Simulation summary

Decohesion between adjacent (01-11) planes in Al₂O₃ (No. 167) (corundum-type structure, a corrugated cut whose sides interlock by 0.44 Å, with O outermost on both sides) was studied in DFT-r2SCAN, where its P-wave modulus perpendicular to the plane equals 470 GPa.